First-principles data

| Formula | Space group | Case | Method | Remark | Largest spin moment on one atom [μB] |
|---|---|---|---|---|---|
| B₄Fe₃LaO₁₂ | No. 155 | under biaxial strain of +1.5% in the (0001) plane | hybrid DFT (HSE06) | not the ground state | 4.285 |